Relaxed structures from a DFT study of interstitial Be at the Sb core of the 30° Shockley partial in GaSb (F-43m)

They can include metastable forms and reference structures, such as a clean host or a free molecule. Learned potentials proposed many of the starting structures, and made any amorphous part.

The defect in the dipole's cell (BeGa288Sb288, charge -2), relaxed in r2SCAN:
577
Lattice="23.1983 -21.2788 1.0439 21.9976 21.2788 -0.9209 0 0 17.3492" pbc="T T T"
Sb 13.523 10.172 -0.393
Ga 16.046 11.047 -0.254
Ga 31.087 11.081 -0.314
Sb 18.621 6.636 -0.207
Sb 26.145 6.622 -0.171
Ga 21.13 7.511 -0.17
Ga 28.638 7.507 -0.228
Sb 21.1 10.167 -0.18
Sb 28.606 10.158 -0.231
Ga 23.607 11.051 -0.173
Sb 16.07 13.712 -0.224
Ga 26.113 14.6 -0.164
Sb 23.609 13.707 -0.131
Ga 18.592 14.589 -0.146
Sb 18.648 17.246 -0.056
Sb 26.15 17.253 -0.085
Ga 21.168 18.144 -0.023
Ga 14.041 -3.143 0.241
Ga 29.066 -3.105 0.257
Sb 31.697 -7.511 0.432
Sb 11.625 -4.197 0.431
Sb 34.228 -3.88 0.427
Ga 11.616 -6.806 0.46
Ga 34.214 -6.568 0.531
Sb 9.087 -7.567 0.649
Ga 6.639 -3.081 0.791
Ga 36.774 -3.038 0.926
Sb 6.769 -0.434 1.115
Ga 4.309 0.446 1.076
Sb 44.55 -0.468 1.206
Ga 42.091 0.445 1.255
Sb 4.592 3.099 1.334
Sb 36.932 -0.391 1.403
Ga 7.159 3.938 1.475
Sb 7.203 6.609 1.522
Ga 37.323 4.06 1.62
Sb 37.361 6.699 1.652
Ga 9.734 7.479 1.698
Ga 12.261 11.089 1.748
Sb 10.383 -0.604 1.809
Sb 12.387 3.034 1.826
Sb 34.837 3.22 1.822
Ga 32.371 7.561 1.79
Sb 32.356 10.196 1.815
Ga 14.881 3.97 1.93
Sb 14.826 6.631 1.853
Sb 29.897 6.632 1.931
Ga 17.34 7.513 1.946
Sb 17.318 10.172 1.928
Ga 27.359 11.051 1.945
Sb 19.961 3.089 2.05
Ga 29.954 3.977 2
Sb 22.391 6.623 2.006
Ga 24.891 7.507 1.998
Sb 24.859 10.16 1.99
Ga 19.833 11.048 1.984
Sb 19.841 13.705 2.025
Sb 27.352 13.701 1.985
Ga 22.352 14.589 2.047
Sb 32.519 -0.44 2.124
Ga 12.768 0.408 2.143
Sb 27.472 3.082 2.059
Ga 22.459 3.969 2.064
Sb 22.392 17.244 2.135
Ga 24.902 18.134 2.104
Sb 17.662 -0.456 2.214
Sb 25.135 -0.463 2.201
Ga 20.134 0.439 2.2
Ga 27.625 0.428 2.16
Ga 17.767 -3.11 2.35
Sb 20.269 -18.17 2.39
Ga 22.781 -17.278 2.372
Sb 22.848 -14.621 2.44
Sb 20.335 -7.528 2.438
Ga 22.837 -6.65 2.43
Sb 15.289 -4.015 2.416
Sb 22.775 -3.995 2.352
Ga 25.277 -3.116 2.364
Ga 17.859 -13.71 2.489
Ga 25.366 -13.745 2.465
Sb 17.861 -11.06 2.507
Sb 25.382 -11.085 2.481
Ga 20.361 -10.181 2.465
Sb 27.888 -7.557 2.502
Ga 15.332 -6.665 2.492
Sb 30.354 -3.99 2.47
Ga 10.338 -3.177 2.515
Ga 32.862 -3.059 2.524
Ga 12.869 -10.239 2.625
Ga 27.905 -10.224 2.553
Sb 12.861 -7.608 2.626
Ga 30.398 -6.652 2.575
Be 8.433 0.509 2.622
Sb 32.951 -11.115 2.686
Sb 35.479 -7.509 2.734
Ga 34.807 0.706 2.654
Ga 7.844 -6.657 2.839
Sb 7.847 -4.01 2.919
Ga 38.01 -6.659 2.978
Sb 38.061 -3.997 3.068
Ga 40.608 -3.132 3.169
Sb 3.023 -0.481 3.192
Ga 0.564 0.438 3.292
Sb 40.869 -0.477 3.408
Ga 38.41 0.392 3.507
Sb 8.498 2.862 3.544
Sb 38.542 3.084 3.732
Ga 36.119 7.573 3.842
Ga 10.993 3.849 3.919
Sb 11.011 6.546 3.889
Sb 13.524 10.171 3.943
Ga 33.634 4.173 3.983
Sb 33.599 6.78 3.975
Ga 13.521 7.49 3.996
Ga 31.105 11.054 4.006
Sb 16.172 3.089 4.14
Sb 18.612 6.624 4.13
Ga 28.644 7.518 4.105
Sb 28.609 10.166 4.103
Ga 16.044 11.056 4.085
Sb 16.062 13.722 4.119
Sb 23.722 3.081 4.246
Sb 31.217 3.09 4.152
Ga 18.677 3.97 4.198
Ga 26.211 3.966 4.222
Sb 26.151 6.621 4.165
Ga 21.119 7.497 4.167
Sb 21.087 10.15 4.154
Ga 23.59 11.026 4.163
Sb 23.582 13.674 4.204
Ga 26.08 14.549 4.17
Ga 18.586 14.592 4.199
Sb 26.086 17.184 4.25
Ga 16.37 0.441 4.344
Ga 31.278 0.407 4.303
Sb 18.636 17.25 4.297
Ga 21.157 18.147 4.325
Sb 13.908 -0.482 4.38
Sb 21.39 -0.454 4.38
Sb 28.811 -0.462 4.382
Ga 23.878 0.429 4.362
Sb 24.02 -18.179 4.532
Sb 19.019 -3.991 4.531
Ga 21.511 -3.107 4.508
Ga 19.027 -17.276 4.575
Ga 26.562 -17.298 4.566
Sb 19.092 -14.618 4.641
Sb 26.622 -14.638 4.636
Ga 21.595 -13.732 4.612
Sb 21.608 -11.074 4.633
Ga 24.118 -10.197 4.641
Sb 24.097 -7.539 4.61
Ga 26.608 -6.665 4.646
Ga 19.079 -6.644 4.606
Sb 26.549 -4.008 4.557
Ga 14.017 -3.135 4.571
Ga 29.053 -3.108 4.601
Ga 8.398 -0.312 4.624
Sb 29.181 -11.131 4.736
Ga 16.611 -10.176 4.685
Sb 16.585 -7.528 4.663
Sb 11.546 -4.042 4.714
Ga 29.17 -13.819 4.756
Sb 14.122 -11.071 4.785
Ga 31.691 -10.204 4.831
Sb 31.701 -7.522 4.767
Ga 11.579 -6.687 4.766
Sb 34.245 -3.889 4.762
Ga 34.219 -6.577 4.864
Sb 9.093 -7.585 4.962
Ga 6.555 -3.173 5.143
Ga 36.812 -3.086 5.243
Ga 34.893 0.699 5.168
Ga 4.265 0.389 5.367
Sb 44.497 -0.464 5.572
Ga 42.025 0.439 5.635
Sb 37.171 -0.466 5.691
Sb 4.621 3.029 5.667
Ga 7.253 3.7 5.784
Ga 37.349 4.061 5.915
Sb 7.245 6.452 5.867
Sb 37.372 6.698 5.983
Ga 9.735 7.454 6.024
Sb 34.879 3.197 6.071
Ga 12.258 11.082 6.084
Sb 6.409 -0.775 6.207
Sb 12.35 3.037 6.17
Sb 14.82 6.624 6.193
Ga 32.365 7.583 6.177
Sb 32.349 10.219 6.179
Ga 14.857 3.957 6.271
Ga 29.947 3.986 6.298
Sb 22.386 6.617 6.343
Sb 29.892 6.642 6.271
Ga 17.334 7.506 6.283
Ga 24.886 7.497 6.334
Sb 24.85 10.147 6.327
Sb 17.318 10.167 6.263
Ga 19.833 11.042 6.321
Ga 27.348 11.03 6.287
Sb 27.339 13.673 6.32
Sb 32.746 -0.384 6.405
Sb 19.954 3.087 6.389
Sb 27.466 3.085 6.398
Ga 22.453 3.964 6.404
Sb 19.845 13.699 6.361
Ga 22.353 14.588 6.383
Ga 24.899 18.169 6.436
Sb 17.622 -0.449 6.537
Ga 12.605 0.395 6.505
Ga 20.108 0.436 6.525
Ga 27.579 0.43 6.54
Sb 22.4 17.243 6.471
Sb 10.197 -0.65 6.563
Sb 25.103 -0.465 6.562
Sb 20.254 -18.173 6.729
Ga 22.769 -17.278 6.703
Sb 22.771 -3.996 6.694
Ga 17.748 -3.102 6.684
Ga 25.272 -3.118 6.703
Sb 22.841 -14.62 6.773
Ga 17.865 -13.705 6.821
Ga 25.359 -13.742 6.793
Sb 17.862 -11.056 6.845
Sb 25.384 -11.08 6.812
Ga 20.362 -10.18 6.805
Sb 20.333 -7.527 6.78
Sb 27.897 -7.541 6.827
Ga 22.835 -6.65 6.77
Ga 15.317 -6.649 6.831
Sb 15.265 -3.998 6.754
Sb 30.379 -3.969 6.8
Ga 32.891 -3.021 6.845
Ga 27.906 -10.208 6.869
Sb 12.827 -7.543 6.938
Ga 30.413 -6.637 6.904
Ga 10.297 -3.249 6.935
Sb 32.948 -11.134 7.02
Ga 12.852 -10.188 6.954
Sb 35.472 -7.514 7.076
Ga 7.849 -6.757 7.174
Sb 7.829 -4.141 7.228
Ga 38.002 -6.656 7.329
Sb 38.042 -3.991 7.436
Ga 40.585 -3.119 7.52
Sb 2.957 -0.44 7.525
Ga 0.521 0.452 7.643
Sb 40.756 -0.455 7.802
Ga 38.274 0.48 7.942
Sb 8.572 2.982 8.111
Sb 38.514 3.14 8.083
Sb 11.04 6.609 8.233
Ga 36.118 7.57 8.17
Ga 11.061 3.939 8.295
Ga 33.648 4.01 8.293
Sb 33.635 6.666 8.298
Ga 13.547 7.523 8.337
Sb 13.537 10.193 8.282
Ga 28.636 7.508 8.449
Sb 28.606 10.159 8.445
Ga 16.058 11.061 8.421
Ga 31.094 11.068 8.365
Ga 31.407 0.474 8.547
Sb 16.163 3.089 8.48
Sb 31.182 3.118 8.477
Ga 18.669 3.973 8.536
Sb 18.612 6.631 8.469
Sb 26.143 6.621 8.505
Ga 21.122 7.506 8.505
Sb 21.096 10.162 8.494
Ga 23.603 11.046 8.5
Sb 16.076 13.721 8.453
Sb 23.606 13.701 8.539
Ga 18.596 14.594 8.531
Ga 26.107 14.599 8.499
Sb 23.719 3.079 8.585
Ga 26.211 3.968 8.561
Sb 18.65 17.249 8.624
Sb 26.136 17.253 8.571
Sb 13.864 -0.461 8.726
Sb 21.348 -0.456 8.72
Sb 28.917 -0.454 8.678
Ga 9.002 0.364 8.656
Ga 16.342 0.437 8.685
Ga 23.836 0.425 8.709
Ga 21.17 18.144 8.656
Ga 21.497 -3.109 8.845
Sb 24.014 -18.17 8.858
Ga 19.025 -17.273 8.917
Ga 26.562 -17.301 8.866
Ga 21.595 -13.733 8.949
Sb 24.105 -7.537 8.943
Ga 19.066 -6.643 8.942
Sb 19.002 -3.989 8.866
Sb 26.561 -4.001 8.889
Ga 14.002 -3.112 8.916
Ga 29.069 -3.105 8.929
Sb 19.089 -14.614 8.979
Sb 26.62 -14.639 8.954
Ga 29.164 -13.803 9.019
Sb 21.613 -11.074 8.968
Sb 29.178 -11.12 9.038
Ga 16.601 -10.18 9.02
Ga 24.122 -10.195 8.974
Sb 16.571 -7.529 8.997
Ga 26.617 -6.661 8.976
Sb 14.103 -11.06 9.111
Sb 31.698 -7.521 9.103
Ga 11.58 -6.697 9.134
Sb 11.549 -4.061 9.099
Sb 34.228 -3.885 9.102
Ga 31.692 -10.204 9.159
Ga 34.213 -6.573 9.204
Sb 9.092 -7.585 9.327
Ga 6.642 -3.144 9.428
Ga 36.773 -3.04 9.602
Sb 6.739 -0.481 9.726
Ga 4.281 0.463 9.669
Sb 44.52 -0.469 9.917
Ga 42.068 0.446 9.953
Sb 4.619 3.108 9.996
Sb 36.933 -0.394 10.083
Ga 7.185 3.983 10.139
Sb 7.207 6.642 10.19
Ga 37.323 4.057 10.294
Sb 37.363 6.696 10.323
Ga 9.744 7.493 10.367
Ga 12.266 11.095 10.425
Sb 12.388 3.079 10.525
Sb 34.837 3.219 10.497
Sb 14.832 6.645 10.536
Ga 32.374 7.564 10.47
Sb 32.356 10.2 10.499
Ga 14.888 3.986 10.626
Sb 29.899 6.634 10.606
Ga 17.346 7.521 10.626
Sb 17.325 10.18 10.604
Ga 27.353 11.048 10.62
Sb 19.95 3.088 10.725
Sb 27.473 3.083 10.732
Ga 22.451 3.966 10.74
Ga 29.956 3.979 10.674
Sb 22.386 6.621 10.682
Ga 24.887 7.504 10.674
Sb 24.855 10.158 10.665
Ga 19.84 11.056 10.661
Sb 19.852 13.713 10.701
Sb 27.343 13.699 10.654
Ga 22.365 14.6 10.719
Sb 32.521 -0.442 10.798
Ga 27.628 0.429 10.83
Sb 22.416 17.256 10.809
Ga 24.929 18.16 10.775
Sb 25.14 -0.464 10.867
Sb 17.587 -0.45 10.889
Ga 20.079 0.435 10.872
Ga 12.651 0.454 10.903
Ga 22.777 -17.272 11.035
Sb 22.776 -3.997 11.022
Ga 17.74 -3.102 11.027
Ga 25.278 -3.118 11.034
Sb 10.202 -0.459 10.959
Sb 20.266 -18.169 11.062
Sb 22.847 -14.618 11.11
Ga 25.366 -13.745 11.122
Sb 25.383 -11.084 11.145
Ga 20.362 -10.182 11.137
Sb 20.336 -7.529 11.108
Ga 22.839 -6.651 11.1
Sb 15.255 -3.994 11.091
Sb 30.356 -3.991 11.142
Ga 17.86 -13.71 11.162
Sb 17.862 -11.06 11.177
Ga 27.905 -10.22 11.192
Sb 27.889 -7.554 11.16
Ga 30.4 -6.653 11.243
Ga 15.314 -6.647 11.169
Ga 10.273 -3.101 11.231
Ga 32.863 -3.06 11.197
Ga 12.852 -10.189 11.298
Sb 12.825 -7.542 11.299
Ga 34.807 0.705 11.331
Sb 32.955 -11.104 11.362
Sb 35.481 -7.504 11.411
Ga 7.841 -6.697 11.511
Sb 7.833 -4.058 11.573
Ga 38.013 -6.656 11.655
Sb 38.062 -3.995 11.746
Ga 40.61 -3.132 11.848
Sb 3.087 -0.449 11.871
Ga 0.603 0.443 11.965
Ga 7.934 0.439 11.992
Sb 40.86 -0.477 12.104
Ga 38.403 0.391 12.194
Sb 8.405 3.064 12.331
Sb 38.543 3.083 12.406
Ga 36.119 7.575 12.506
Ga 10.988 3.872 12.617
Sb 11.002 6.568 12.575
Sb 13.526 10.178 12.622
Ga 33.635 4.172 12.658
Sb 33.601 6.779 12.651
Ga 13.521 7.497 12.677
Ga 31.106 11.062 12.691
Sb 16.175 3.088 12.826
Sb 31.217 3.089 12.826
Sb 18.615 6.629 12.809
Sb 26.153 6.623 12.839
Ga 21.124 7.507 12.844
Ga 28.646 7.521 12.78
Sb 21.098 10.163 12.831
Sb 28.61 10.171 12.778
Ga 23.604 11.047 12.838
Ga 16.048 11.059 12.761
Sb 16.068 13.726 12.795
Ga 26.112 14.592 12.845
Sb 23.724 3.08 12.918
Ga 18.681 3.972 12.879
Ga 26.213 3.967 12.895
Sb 23.609 13.703 12.878
Ga 18.593 14.596 12.874
Sb 26.143 17.246 12.927
Sb 21.394 -0.456 13.028
Ga 23.881 0.427 13.022
Ga 31.278 0.406 12.975
Sb 18.648 17.254 12.972
Ga 21.172 18.151 12.996
Sb 13.836 -0.474 13.121
Sb 28.811 -0.464 13.053
Ga 16.323 0.437 13.053
Sb 24.019 -18.169 13.194
Ga 19.029 -17.276 13.248
Ga 26.553 -17.282 13.212
Sb 19.018 -3.994 13.193
Sb 26.551 -4.012 13.226
Ga 21.51 -3.109 13.176
Sb 19.095 -14.618 13.313
Sb 26.616 -14.62 13.299
Ga 21.599 -13.732 13.285
Sb 21.612 -11.075 13.305
Ga 24.122 -10.198 13.309
Sb 16.585 -7.529 13.325
Sb 24.1 -7.541 13.28
Ga 26.611 -6.67 13.312
Ga 19.08 -6.646 13.274
Ga 14.001 -3.125 13.265
Ga 29.054 -3.11 13.272
Ga 29.141 -13.737 13.386
Sb 14.121 -11.067 13.438
Sb 29.169 -11.073 13.391
Ga 16.613 -10.177 13.353
Sb 31.703 -7.51 13.441
Sb 11.507 -3.972 13.426
Sb 34.244 -3.884 13.437
Ga 31.694 -10.188 13.503
Ga 11.557 -6.634 13.468
Ga 34.221 -6.57 13.539
Sb 9.086 -7.573 13.653
Ga 6.651 -3.161 13.804
Ga 34.886 0.701 13.845
Ga 36.812 -3.083 13.919
Sb 6.773 -0.512 14.108
Ga 4.329 0.447 14.073
Sb 44.535 -0.46 14.246
Ga 42.052 0.442 14.315
Sb 4.598 3.105 14.342
Sb 37.16 -0.465 14.372
Ga 7.145 3.992 14.47
Sb 7.196 6.65 14.529
Ga 37.351 4.062 14.586
Sb 37.374 6.699 14.649
Sb 34.881 3.197 14.747
Ga 9.735 7.491 14.708
Ga 12.262 11.095 14.762
Sb 12.338 3.028 14.853
Sb 14.814 6.618 14.873
Sb 29.892 6.64 14.944
Ga 32.364 7.581 14.853
Sb 17.319 10.167 14.938
Sb 32.35 10.217 14.857
Ga 14.858 3.951 14.954
Ga 29.947 3.984 14.971
Sb 22.393 6.623 15.017
Ga 17.332 7.505 14.96
Ga 24.892 7.504 15.007
Sb 24.855 10.157 15.002
Ga 19.836 11.045 14.997
Ga 27.353 11.039 14.961
Sb 19.852 13.702 15.035
Sb 27.34 13.686 15.001
Sb 32.74 -0.382 15.081
Sb 19.968 3.089 15.062
Sb 27.466 3.083 15.071
Ga 22.464 3.969 15.078
Ga 22.364 14.593 15.057
Sb 22.412 17.248 15.144
Ga 24.921 18.154 15.122
Sb 17.677 -0.457 15.183
Sb 25.106 -0.47 15.227
Ga 20.149 0.438 15.181
Ga 27.58 0.428 15.209
Ga 12.597 0.407 15.314
Sb 20.26 -18.169 15.402
Ga 22.775 -17.277 15.377
Sb 22.844 -14.619 15.449
Sb 20.337 -7.529 15.448
Ga 22.839 -6.654 15.441
Sb 15.282 -4.014 15.418
Sb 22.774 -3.999 15.361
Ga 17.762 -3.11 15.352
Ga 25.276 -3.124 15.374
Ga 17.869 -13.707 15.494
Ga 25.36 -13.735 15.468
Sb 17.867 -11.058 15.514
Sb 25.382 -11.074 15.487
Ga 20.366 -10.182 15.477
Ga 27.9 -10.193 15.548
Sb 27.895 -7.531 15.505
Ga 15.328 -6.664 15.499
Sb 30.378 -3.965 15.476
Ga 32.89 -3.018 15.52
Ga 12.858 -10.209 15.612
Sb 12.841 -7.57 15.59
Ga 30.412 -6.632 15.581
Sb 32.952 -11.105 15.699
Ga 10.325 -3.264 15.709
Sb 35.476 -7.503 15.751
Ga 7.835 -6.713 15.85
Sb 7.833 -4.08 15.947
Ga 38.005 -6.652 16.004
Sb 38.044 -3.988 16.109
Ga 40.588 -3.117 16.191
Sb 10.331 -0.676 16.249
Sb 3.081 -0.459 16.224
Ga 0.617 0.445 16.292
Ga 7.93 0.434 16.283
Sb 40.76 -0.452 16.468
Ga 38.277 0.486 16.613
Sb 8.405 3.057 16.636
Sb 38.517 3.146 16.757
Ga 36.122 7.559 16.838
Sb 10.998 6.562 16.911
Ga 10.993 3.867 16.957
Ga 33.646 4.007 16.967
Sb 33.636 6.662 16.971
Ga 13.516 7.492 17.011
Ga 31.401 0.473 17.224
Sb 16.189 3.085 17.151
Sb 31.18 3.117 17.152
Ga 18.687 3.981 17.207
Ga 26.215 3.969 17.235
Ga 16.485 0.443 17.347
Sb 23.725 3.078 17.259
Sb 14.048 -0.483 17.385
Sb 21.371 -0.458 17.386
Sb 28.91 -0.454 17.354
Ga 23.852 0.424 17.379
Sb 24.017 -18.17 17.536
Sb 19.016 -3.996 17.534
Ga 21.508 -3.111 17.516
Ga 19.03 -17.271 17.593
Ga 26.546 -17.28 17.561
Sb 26.614 -14.621 17.638
Ga 21.598 -13.733 17.627
Sb 21.614 -11.074 17.646
Sb 24.104 -7.537 17.621
Ga 19.075 -6.649 17.613
Sb 26.559 -4.003 17.569
Sb 19.091 -14.612 17.655
Ga 29.142 -13.748 17.738
Sb 29.168 -11.081 17.734
Ga 16.607 -10.19 17.691
Ga 24.124 -10.195 17.654
Sb 16.582 -7.54 17.666
Ga 26.617 -6.663 17.661
Sb 14.111 -11.076 17.773
Ga 31.691 -10.191 17.842
